Rb2YbNb2O7 (space group #139) was studied in DFT-r2SCAN, where its ħω_p (intraband, unscreened) equals 1.71 eV, its smallest principal Drude plasma energy ħω_p equals 0.01 eV, its lowest plasmon frequency equals 1.05 eV, its interband absorption edge equals 0.31 eV, its transparency window width above the plasmon energy equals 0.00 eV and its fraction of incident sunlight absorbed by an opaque specimen equals 85 %.

LaRhCuGa2 (space group #119) was studied in DFT-r2SCAN, where its ħω_p (intraband, unscreened) equals 4.39 eV, its smallest principal Drude plasma energy ħω_p equals 4.30 eV, its lowest plasmon frequency equals 13.14 eV, its negative of the ratio of the real to the imaginary part of the permittivity at 633 nm equals 0.41, its fraction of incident sunlight absorbed by an opaque specimen equals 37 % and its T_vis of a 10 nm film equals 39 %.

Nb3Te (space group Pm-3n) was studied in DFT-r2SCAN, where its ħω_p (intraband, unscreened) equals 4.59 eV, its lowest plasmon frequency equals 20.59 eV, its fraction of incident sunlight absorbed by an opaque specimen equals 39 %, its T_vis of a 10 nm film equals 11 % and its ⟨ε_2^inter⟩ (800–2500 nm) equals 34.

Ru5Al6Ge (space group #71) was studied in DFT-r2SCAN, where its ħω_p (intraband, unscreened) equals 3.86 eV, its smallest principal Drude plasma energy ħω_p equals 3.51 eV, its lowest plasmon frequency equals 22.39 eV, its fraction of incident sunlight absorbed by an opaque specimen equals 47 %, its T_vis of a 10 nm film equals 25 % and its spectral width of the hyperbolic regime equals 0.00 eV.

Ta6RhPd (space group #200) was studied in DFT-r2SCAN, where its ħω_p (intraband, unscreened) equals 2.93 eV, its lowest plasmon frequency equals 20.97 eV, its negative of the ratio of the real to the imaginary part of the permittivity at 633 nm equals 0.05, its fraction of incident sunlight absorbed by an opaque specimen equals 34 %, its T_vis of a 10 nm film equals 11 % and its ⟨ε_2^inter⟩ (800–2500 nm) equals 60.

La2Pt5Al3 (space group #72) was studied in DFT-r2SCAN, where its ħω_p (intraband, unscreened) equals 2.68 eV, its smallest principal Drude plasma energy ħω_p equals 2.50 eV, its lowest plasmon frequency equals 11.68 eV, its negative of the ratio of the real to the imaginary part of the permittivity at 633 nm equals 0.30, its fraction of incident sunlight absorbed by an opaque specimen equals 40 % and its T_vis of a 10 nm film equals 33 %.

TaW3B4 (space group #25) was studied in DFT-r2SCAN, where its ħω_p (intraband, unscreened) equals 6.37 eV, its smallest principal Drude plasma energy ħω_p equals 5.91 eV, its negative of the ratio of the real to the imaginary part of the permittivity at 633 nm equals 0.40, its fraction of incident sunlight absorbed by an opaque specimen equals 35 %, its T_vis of a 10 nm film equals 26 % and its spectral width of the hyperbolic regime equals 0.00 eV.

Within DFT-r2SCAN, Pt4AuP (space group C2/c) is found to have a ħω_p (intraband, unscreened) of 3.79 eV, a smallest principal Drude plasma energy ħω_p of 3.10 eV, a lowest plasmon frequency of 21.61 eV, a negative of the ratio of the real to the imaginary part of the permittivity at 633 nm of 0.01, a fraction of incident sunlight absorbed by an opaque specimen of 41 % and a T_vis of a 10 nm film of 24 %.

Within DFT-r2SCAN, SrPdIn3 (space group #107) is found to have a ħω_p (intraband, unscreened) of 5.71 eV, a smallest principal Drude plasma energy ħω_p of 5.50 eV, a lowest plasmon frequency of 10.84 eV, a negative of the ratio of the real to the imaginary part of the permittivity at 633 nm of 1.2, a fraction of incident sunlight absorbed by an opaque specimen of 33 % and a T_vis of a 10 nm film of 41 %.

Within DFT-r2SCAN, Mg8Rh2Au (space group C2/m) is found to have a ħω_p (intraband, unscreened) of 5.02 eV, a smallest principal Drude plasma energy ħω_p of 4.83 eV, a lowest plasmon frequency of 12.47 eV, a negative of the ratio of the real to the imaginary part of the permittivity at 633 nm of 0.36, a fraction of incident sunlight absorbed by an opaque specimen of 32 % and a T_vis of a 10 nm film of 25 %.

Ba2CaZn6 (space group P6/mmm) was studied in DFT-r2SCAN, where its ħω_p (intraband, unscreened) equals 4.52 eV, its smallest principal Drude plasma energy ħω_p equals 4.40 eV, its lowest plasmon frequency equals 9.91 eV, its negative of the ratio of the real to the imaginary part of the permittivity at 633 nm equals 1.4, its fraction of incident sunlight absorbed by an opaque specimen equals 29 % and its T_vis of a 10 nm film equals 48 %.

Ba2Pd6AuSi (space group #12) was studied in DFT-r2SCAN, where its ħω_p (intraband, unscreened) equals 3.25 eV, its smallest principal Drude plasma energy ħω_p equals 2.78 eV, its fraction of incident sunlight absorbed by an opaque specimen equals 49 %, its T_vis of a 10 nm film equals 26 %, its spectral width of the hyperbolic regime equals 0.00 eV and its ⟨ε_2^inter⟩ (800–2500 nm) equals 19.

Mg3Pt2Au (space group P4/mmm) was studied in DFT-r2SCAN, where its ħω_p (intraband, unscreened) equals 6.72 eV, its smallest principal Drude plasma energy ħω_p equals 6.25 eV, its lowest plasmon frequency equals 15.77 eV, its negative of the ratio of the real to the imaginary part of the permittivity at 633 nm equals 1.0, its fraction of incident sunlight absorbed by an opaque specimen equals 23 % and its T_vis of a 10 nm film equals 28 %.

SrMgAg2Au4 (space group #166) was studied in DFT-r2SCAN, where its ħω_p (intraband, unscreened) equals 5.71 eV, its smallest principal Drude plasma energy ħω_p equals 4.41 eV, its lowest plasmon frequency equals 7.22 eV, its negative of the ratio of the real to the imaginary part of the permittivity at 633 nm equals 1.0, its fraction of incident sunlight absorbed by an opaque specimen equals 26 % and its T_vis of a 10 nm film equals 34 %.

Ta6Mo2Os (space group #12) was studied in DFT-r2SCAN, where its ħω_p (intraband, unscreened) equals 5.49 eV, its smallest principal Drude plasma energy ħω_p equals 4.57 eV, its lowest plasmon frequency equals 23.64 eV, its fraction of incident sunlight absorbed by an opaque specimen equals 40 %, its T_vis of a 10 nm film equals 17 % and its spectral width of the hyperbolic regime equals 0.00 eV.

YPd2Zn (space group P63/mmc) was studied in DFT-r2SCAN, where its ħω_p (intraband, unscreened) equals 4.75 eV, its smallest principal Drude plasma energy ħω_p equals 3.94 eV, its lowest plasmon frequency equals 9.13 eV, its negative of the ratio of the real to the imaginary part of the permittivity at 633 nm equals 0.52, its fraction of incident sunlight absorbed by an opaque specimen equals 38 % and its T_vis of a 10 nm film equals 44 %.

ZrNiZn2 (space group #59) was studied in DFT-r2SCAN, where its ħω_p (intraband, unscreened) equals 4.08 eV, its smallest principal Drude plasma energy ħω_p equals 3.37 eV, its lowest plasmon frequency equals 15.03 eV, its negative of the ratio of the real to the imaginary part of the permittivity at 633 nm equals 0.14, its fraction of incident sunlight absorbed by an opaque specimen equals 39 % and its T_vis of a 10 nm film equals 29 %.

Within DFT-r2SCAN, Y2RhAl3 (space group #166) is found to have a ħω_p (intraband, unscreened) of 3.91 eV, a lowest plasmon frequency of 14.75 eV, a negative of the ratio of the real to the imaginary part of the permittivity at 633 nm of 0.52, a fraction of incident sunlight absorbed by an opaque specimen of 39 %, a T_vis of a 10 nm film of 33 % and a spectral width of the hyperbolic regime of 0.00 eV.

Within DFT-r2SCAN, Ca5CuAg2 (space group #55) is found to have a ħω_p (intraband, unscreened) of 3.22 eV, a smallest principal Drude plasma energy ħω_p of 2.93 eV, a lowest plasmon frequency of 10.00 eV, a negative of the ratio of the real to the imaginary part of the permittivity at 633 nm of 1.6, a fraction of incident sunlight absorbed by an opaque specimen of 27 % and a T_vis of a 10 nm film of 51 %.

Within DFT-r2SCAN, SmPd2Si (space group Pnma) is found to have a ħω_p (intraband, unscreened) of 2.35 eV, a smallest principal Drude plasma energy ħω_p of 1.73 eV, a lowest plasmon frequency of 14.58 eV, a negative of the ratio of the real to the imaginary part of the permittivity at 633 nm of 0.01, a fraction of incident sunlight absorbed by an opaque specimen of 46 % and a T_vis of a 10 nm film of 25 %.

Within DFT-r2SCAN, V6Mo5Rh (space group #71) is found to have a ħω_p (intraband, unscreened) of 5.52 eV, a smallest principal Drude plasma energy ħω_p of 5.34 eV, a lowest plasmon frequency of 11.09 eV, a negative of the ratio of the real to the imaginary part of the permittivity at 633 nm of 0.21, a fraction of incident sunlight absorbed by an opaque specimen of 33 % and a T_vis of a 10 nm film of 15 %.

Co3Rh2 (space group #12) was studied in DFT-r2SCAN, where its ħω_p (intraband, unscreened) equals 5.72 eV, its smallest principal Drude plasma energy ħω_p equals 5.44 eV, its lowest plasmon frequency equals 23.36 eV, its negative of the ratio of the real to the imaginary part of the permittivity at 633 nm equals 0.29, its fraction of incident sunlight absorbed by an opaque specimen equals 30 % and its T_vis of a 10 nm film equals 14 %.

AuSbSe (space group #31) was studied in r²SCAN+rVV10, where its ħω_p (intraband, unscreened) equals 2.82 eV, its smallest principal Drude plasma energy ħω_p equals 2.34 eV, its lowest plasmon frequency equals 16.42 eV, its fraction of incident sunlight absorbed by an opaque specimen equals 51 %, its T_vis of a 10 nm film equals 27 % and its spectral width of the hyperbolic regime equals 0.00 eV.

Within DFT-r2SCAN, MoCrFe4 (space group #216) is found to have a ħω_p (intraband, unscreened) of 3.16 eV, a lowest plasmon frequency of 9.69 eV, a fraction of incident sunlight absorbed by an opaque specimen of 38 %, a T_vis of a 10 nm film of 13 % and a ⟨ε_2^inter⟩ (800–2500 nm) of 46.